First-principles data

Mo(NMe2)4 adsorbed on Co(0001), with a full layer of H in fcc hollows, not dissociated, surface concentration 1.19E14 cm-2 by r2SCAN+rVV10 → closest nonbonded contact between adsorbate H and surface Co 3.03 Å, largest change in Mo-N bond length on adsorption -0.022 Å